DFT results

Task: estimate the DFT-r2SCAN result for La3Si2C2 in I4/mmm.
Answer: density of states within about 0.2 eV of the Fermi level 0.653 states/eV per atom, shear modulus (Hill average) 31.73 GPa, Young's modulus (Hill average) 83.64 GPa, elastic constant C11 127.6 GPa, elastic constant C12 73.62 GPa and elastic constant C13 37.21 GPa

Task: estimate the DFT-PBEsol result for Li2HgSiS2Se2 in Ama2.
Answer: formation energy -0.78 eV per atom

Q: What does rev-vdW-DF2 give for InSiTe3 in P-31m (+1% biaxial strain in the (0001) plane)?
A: The energy relative to the unstrained cell is 1.613 meV/atom and the mean in-plane stress, positive in tension is 0.840 GPa.

Q: What does MS1 give for Nb2TaMo intermetallic in Fm-3m (on the lattice of Nb2WMo)?
A: The density of states within about 0.2 eV of the Fermi level is 1.014 states/eV per atom and the mean Fermi velocity is 6.246 10⁵ m/s.

Q: What does PET-MAD-S 1.6+D3(BJ) (machine-learned potential) give for In3Al2N2As3 in Imm2?
A: The elastic Debye temperature is 333.2 K.

Q: What does r2SCAN+D3(BJ) give for C4F6 in R-3m (+3% biaxial strain in the (0001) plane)?
A: The energy relative to the unstrained cell is 1.062 meV/atom and the mean in-plane stress, positive in tension is 0.374 GPa.

Task: estimate the DFT-PBEsol result for SrGe2Te3 in P-3m1.
Answer: bulk modulus 48 GPa

Task: estimate the evGW0@r2SCAN result for GaAlPAs in Pmm2.
Answer: calculated band gap 2.05 eV

Task: estimate the DFT-r2SCAN result for CsRbHg2SbP in P-3m1.
Answer: formation energy -0.38 eV per atom

Q: What does PET-OMAD-S+D3(BJ) (machine-learned potential) give for CaGa4O7 in C2/c (+1% uniaxial strain along [010])?
A: The energy relative to the unstrained cell is 0.454 meV/atom and the uniaxial stress, positive in tension is 1.098 GPa.

Q: What does DFT-PBEsol give for a freestanding sheet of ordered Hf0.75Ti0.25S2 (+3% biaxial strain in its plane)?
A: The ionization potential is 6.37 eV.

Q: What does DFT-PBEsol give for Nb3HfSi2Sn2 in P-6m2?
A: The lowest optical phonon at the zone centre (negative if imaginary) is 48.25 cm⁻¹.

Q: What does r2SCAN50 give for SiC in P3m1 (+1% biaxial strain in the (11-20) plane)?
A: The calculated band gap is 5.11 eV.
In the lab, unstrained SiC (α, P63mc) shows a band gap of 3.03 eV (0 K).

Task: estimate the DFT (LDA) result for TiIr4In3 intermetallic in I4/mmm (remark: doubtful: it includes the strain energy of another functional's geometry).
Answer: formation energy -0.34 eV per atom

Task: estimate the DFT-r2SCAN result for the nickel vanadium oxide NiVO4 in C2/m.
Answer: density of states within about 0.4 eV of the Fermi level 0.195 states/eV per atom, spin polarisation near the Fermi level 93.89 % and largest spin moment on one atom 0.920 μB

Task: estimate the PET-OMat-S (machine-learned potential) result for HfCo2Al5 in I4/mmm.
Answer: shear modulus (Hill average) 93.89 GPa, Young's modulus (Hill average) 225.7 GPa, elastic constant C11 248.4 GPa, elastic constant C12 65.07 GPa, elastic constant C13 68.79 GPa and elastic constant C33 234.3 GPa